Simulation summary

At the r²SCAN level, the 12 non-hydroxyl O atoms (those within 4 Å of the defect) at interstitial H (charge +1; as a hydroxyl; nearest metals Zn at 2.5 Å, Ga at 2.5 Å, In at 2.6 Å, Zn at 2.6 Å and In at 2.9 Å) in amorphous InGaZnO4 (remark: not checked against measurements; a learned potential made the glass; includes a lasting rearrangement of the glass; without the cell's charged background, about 0.2 eV higher per unit of positive charge) shows a mean initial-state O 1s binding-energy shift (relative to the same atoms without the defect) of 0.02 eV.

At the r²SCAN+rVV10 level, cobalt at the tin position in α-stannous oxide shows a Bader charge of the Co atom (defect charge 0) of 1.22 e.

According to r²SCAN on HSE06 geometries, interstitial oxygen next to carbon at the aluminum position in corundum (aluminium oxide) (charge +2, spin 1/2, about C1 symmetry, nucleus: O with 1 O at 1.40 Å and 1 C at 1.41 Å, part of the defect, 2.08 Å from the atom with the most spin) has a net spin on the atom (in its Voronoi cell) of 0.102 electrons.

At the HSE06 level, a vacant aluminum site next to yttrium at the aluminum position in wurtzite aluminium nitride (No. 186) (net magnetization 2 μB (q = -1), 1 μB (q = -2), metastable geometry for q = -2) (remark: the carrier changes its orbital on the way; from an extrapolated curve; such barriers missed their lab check, and real ones can be far lower) shows a classical capture barrier from the configuration-coordinate curves (electron capture at charge -1) of 2.16 eV.

At the DD-PBE0 on HSE06 geometries level, a vacancy of Sr next to interstitial H in tetragonal SrTiO3 (I4/mcm) (charge 0, spin 1/2, about C1 symmetry, nucleus: O with 2 Ti at 1.88 to 1.98 Å and 3 Sr at 2.61 to 2.78 Å, 2.77 Å from the atom with the most spin) (remark: this charge is never the stable one; some of the distortion may be the host's own; the sign means little, as η is near 1) shows a quadrupole coupling eQVzz/h of ¹⁷O of -1.13 MHz.

At the HSE06 + Boltzmann transport with a constant mean free path level, LaRh₂B₂C (No. 139) (r2SCAN-optimized geometry) (remark: not checked against measurements) shows a transverse orbital magnetoresistance Δρ/ρ (averaged over three axes, with field times mean free path at 100 T nm) of 1.1 %, a transverse orbital magnetoresistance Δρ/ρ (averaged over three axes, with field times mean free path at 1000 T nm) of 28 %, a longitudinal orbital magnetoresistance Δρ/ρ (averaged over three axes, with field times mean free path at 100 T nm) of 0.22 % and a longitudinal orbital magnetoresistance Δρ/ρ (averaged over three axes, with field times mean free path at 1000 T nm) of 7.0 %.

According to optB86b-vdW on r²SCAN geometries, Pt impurity in hafnium mononitride (HfN) (No. 225) (element-rich limits at μ_i = μ_i(pure element) or where a vacancy formation energy reaches zero, other compounds neglected) (remark: not checked against measurements) has an equilibrium activation energy of diffusion as an interstitial, from its most stable site (Hf-rich) of 8.20 eV and an equilibrium activation energy of diffusion as an interstitial, from its most stable site (N-rich) of 7.96 eV.

According to HSE06-D3//r²SCAN+rVV10, trifluoroacetylacetone (enol) adsorbed on a free monolayer of MoS2 (associative (non-dissociative) adsorption at 0.72 nm⁻²) (remark: not checked against measurements) has an adsorption energy (negative if bound) of -0.67 eV.